Calculated properties

Crystal	Space group	Case	Method	Remark	Result
tetragonal BeZnSi2As4	I-4	-	PBEsol	doubtful	ε∞ (isotropic average) 11.93; long-wavelength index of refraction (isotropic average) 3.454
monoclinic ordered Cs0.25Rb0.25K0.5I	P2/m	P = 4 GPa	PBEsol	-	ε∞ (isotropic average) 3.345; long-wavelength index of refraction (isotropic average) 1.829
triclinic HgGaAlTe3Se	P1	-	r2SCAN+D3(BJ)	doubtful	ε∞ (isotropic average) 8.667; long-wavelength index of refraction (isotropic average) 2.944
CdAl4As4S	R3m	+1% biaxial strain in the (10-10) plane, other dimensions held	PBEsol	doubtful	ε∞ (isotropic average) 9.008; long-wavelength index of refraction (isotropic average) 3.001
tetragonal Na3H2At	I4/mmm	-	EV93	-	ε∞ (isotropic average) 3.386; long-wavelength index of refraction (isotropic average) 1.840; signed birefringence (nε − nω) -0.009
Sr2Sb2O2S3	C2/m	-2.4% biaxial strain in the (001) plane	r²SCAN	-	ε∞ (isotropic average) 7.925; long-wavelength index of refraction (isotropic average) 2.815
trigonal HfTi2GeC4	P3m1	-	PBEsol	doubtful	ε∞ (isotropic average) 18.68; lattice thermal conductivity at room temperature, averaged over x, y and z 29.62 W/(m K); phonon thermal conductivity κph in the plane normal to c at room temperature 39.63 W/(m K); c-axis component of the lattice thermal conductivity tensor at room temperature 9.595 W/(m K); lattice thermal conductivity (κxx + κyy + κzz)/3 at room temperature with one isotope per element 32.97 W/(m K); long-wavelength index of refraction (isotropic average) 4.322
tetragonal ordered AgCl0.75Br0.25	I-42m	-	r2SCAN+D3(BJ)	-	ε∞ (isotropic average) 3.692; long-wavelength index of refraction (isotropic average) 1.921